First-principles data

compound  symmetry  system  functional  lowest of the three local vibrational mode energies of I (host atoms fixed) [meV]  second-lowest of the three local vibrational mode energies of I (host atoms fixed) [meV]  highest vibrational mode energy ħω of I (host atoms fixed) [meV]
IrSi  Pnma  I trapped at a vacancy of Ir, I next to 6 Si and 4 Ir  r²SCAN  15  19  20
cubic titanium(IV) carbide  Fm-3m, No. 225  one I atom captured by the C monovacancy, I with 6 Ti and 12 C neighbors  r²SCAN  30  30  30
hexagonal tantalum(III) nitride  P-6m2, No. 187  I interstitial migration, between jumps I replaces a lattice N and forces it out, taken at the rate-limiting saddle for 3D migration, where I adjoins 2 N and 3 Ta and host N lies off the regular sites  r²SCAN  34  36  42
tetragonal TiAlN2  I41/amd, No. 141  one I atom captured by the Ti monovacancy, I coordinated by 6 N + 3 Ti, with an Al_Ti antisite  r²SCAN  22  26  27